CaAg2P (Cm)
functional: PBEsol
ΔHf: -0.36 eV per atom

Ru2ZrSb (P4/mmm, no. 123)
functional: r2SCAN
ΔHf: -0.47 eV per atom

Ba2SrIn2As2P2 (Cm)
functional: PET-MAD-S 1.6 (machine-learned potential)
mean atomic volume: 29.3 Å³/atom

PtHfS2 (R-3m, no. 166)
functional: PBEsol
remark: without LO-TO splitting
highest phonon wavenumber at q = 0 (without LO–TO splitting): 459 cm^-1

WNb3O8 (Pm-3m, no. 221), +0.8% strain applied along the [111] axis
functional: vdW-DF-cx
density of states N(E) averaged over approximately EF ± 0.4 eV: 1.068 states/eV per atom
strain-induced change in total energy: 0.210 meV/atom
uniaxial stress σ (positive in tension): 1.098 GPa

Al4ZnCa (F-43m, no. 216), in the CaMgAl4 lattice
functional: PBEsol
density of states N(E) averaged over approximately EF ± 0.2 eV: 0.476 states/eV per atom
direction-averaged ωp: 6.054 eV
⟨ρλ⟩ (orientational average): 11.33 10⁻¹⁶ Ω m²

HfSrO3 (R-3, no. 148), +2% biaxial (0001) strain at constant perpendicular cell length
functional: PBEsol
strain-induced change in total energy: 12.64 meV/atom
average in-plane stress (tensile positive): 6.683 GPa

B2 RhAl (Pm-3m)
functional: r²SCAN+rVV10
mean atomic volume: 13.2 Å³/atom

HgP2 (Pna21, no. 33)
functional: r2SCAN
ε(0): 15.5

AgAuPtY (I-4m2, no. 119), +1% uniaxial deformation along [001], cell otherwise fixed
functional: HSE06
calculated energy band gap: 0.00 eV

InRuBa2O6 (Fm-3m, no. 225), +1.5% biaxial (111) strain at constant perpendicular cell length
functional: PBEsol+DMFT
remark: not the ground state
max. long-lived d moment (PM state): 2.385 Bohr magnetons
maximum instantaneous local moment of a d shell: 2.697 Bohr magnetons

Pt5Mn (Cmmm, no. 65), +2% (010) biaxial strain
functional: PET-OMat-S (machine-learned potential)
strain-induced change in total energy: 7.367 meV/atom
average in-plane stress (tensile positive): 3.678 GPa

LuFrSe2 (R-3m, no. 166)
functional: PBEsol
mean atomic volume: 30.8 Å³/atom

Cd4ZnS3Se2 (Imm2)
functional: PET-OMat-S+D3(BJ) (machine-learned potential)
remark: without LO-TO splitting
highest phonon wavenumber at q = 0 (without LO–TO splitting): 307 cm^-1

NbTa2CN2 (Cm, no. 8)
functional: PBEsol
remark: without LO-TO splitting
highest phonon wavenumber at q = 0 (without LO–TO splitting): 665 cm^-1

zinc-blende SiGe (F-43m, no. 216), -0.5% strain applied along the [110] axis
functional: rSCAN
mean atomic volume: 21.4 Å³/atom

InNaBr4 (I-4, no. 82)
functional: PBEsol
remark: without LO-TO splitting
highest phonon wavenumber at q = 0 (without LO–TO splitting): 226 cm^-1

ZnZrTi2 (P4mm, no. 99)
functional: HSE06
density of states N(E) averaged over approximately EF ± 0.2 eV: 0.800 states/eV per atom
mean Fermi speed: 3.380 10⁵ m/s

Al2Pt2VTa (P-4m2, no. 115)
functional: r2SCAN
a-axis lattice constant: 4.209 Å
lattice parameter c: 5.944 Å
density ρ: 10.66 g/cm³
⟨dNN⟩: 2.570 Å

SnSe2 (P-4m2, no. 115)
functional: rev-vdW-DF2
calculated minimum vertical band gap: 0.201 eV
expt.: SnSe2 (CdI2 type, P-3m1): smallest direct gap 1.62 eV (single crystal, 300 K, forbidden direct transitions, optical absorption edge)

In4NPAs2 (R3m, no. 160)
functional: HISS
mean atomic volume: 23.8 Å³/atom

Mg3ZnO4 (P-43m), at 16 GPa
functional: rigid-ion Morse (force field)
mean atomic volume: 10.9 Å³/atom

Al2SrP2 (P63/mmc, no. 194)
functional: r2SCAN
ΔHf: -0.86 eV per atom

Al5PSb4 (R3m, no. 160)
functional: PBEsol
polycrystalline shear modulus in the Voigt-Reuss-Hill approximation: 30.48 GPa
polycrystalline Young's modulus (Hill): 77.76 GPa
single-crystal elastic constant C11: 102.5 GPa
single-crystal elastic constant C12: 36.58 GPa
single-crystal elastic constant C13: 32.09 GPa

PtSiP2 (P-4m2, no. 115)
functional: PBEsol
remark: without LO-TO splitting
highest phonon wavenumber at q = 0 (without LO–TO splitting): 507 cm^-1

AlCd2Ca3 (P4/mmm, no. 123), in the Ca3Mg2Al lattice
functional: BEEF-vdW
density of states N(E) averaged over approximately EF ± 0.2 eV: 0.626 states/eV per atom

FeNbHf (Imma, no. 74)
functional: HSE06
compression modulus: 180 GPa

Zr3S2Se4 (P3m1)
functional: LDA
mean atomic volume: 22.8 Å³/atom

HgAl2SeTe3 (P1)
functional: HSE06
calculated energy band gap: 1.97 eV

SnCl3 (C2/m, no. 12), pressure: 2 GPa
functional: r²SCAN+D3(BJ)
remark: doubtful: the cells may differ in a second way, such as a distortion that only some of them made, so their differences needn't come from the stated change
mean atomic volume: 27.9 Å³/atom

GeTe3 (P4/mmm, no. 123)
functional: HSE06
lowest zone-centre optic mode frequency (negative when imaginary): -105.6 cm^-1

SnNa2STe2 (P3m1, no. 156)
functional: HSE06
remark: doubtful
density of states N(E) averaged over approximately EF ± 0.2 eV: 0.485 states/eV per atom